Computed values

r²SCAN predicts that Cl substituting for Co at the coincidence interface of Si-terminated CoSi2(111) with bcc Ta(110) (one impurity atom per 1.22 nm², near-coincidence match of 5:8 surface cells, in-plane rotation 24.7°, misfit accommodated by straining the tantalum 0.5% and -1.5%) (remark: this method missed its lab check; an idealized interface, with no sites tried inside the Ta; the conductor would break within itself first) has a Rice-Wang ΔW_sep per solute, solute retained on the cleaved Ta surface (< 0 embrittling) of -4.58 eV and a change in ideal work of separation per area, solute remaining on the Ta surface of -0.60 J m-2.
RPBE gives Mo (bcc) sigma-5 (310)[001] symmetric tilt boundary containing Zr (A = 0.78 nm² per solute) (remark: only its sign in r2SCAN was checked against measurements) a ΔW_sep per solute atom (Rice-Wang), solute at the most stable site of either fracture surface, negative for embrittlement of -0.73 eV.